Simulation summary

compound & symmetry & system & theory & atomic volume [Å^3/atom] \\
\hline
orthorhombic La$_2$ZrTiO$_7$ & Cmc2$_1$ & -2% strain applied along the [100] axis & MACE-MPA-0 (machine-learned potential) & 14.1 \\